ordered In0.25Al0.75As0.75Sb0.25 (space group #8) was studied in LDA, where its volume per atom equals 25 A^3/atom.
Ge2Si (space group #63) was studied in GGA-PBE, where its E_f equals 0.0 eV/atom.